Ti5Hf3N4 [Amm2] | PET-OMat-S (machine-learned potential) | Voigt–Reuss–Hill shear modulus 117.6 GPa | Hill Young's modulus E_H 292.9 GPa | highest phonon frequency at q = 0 for the cell used in the calculation 591.8 cm^-1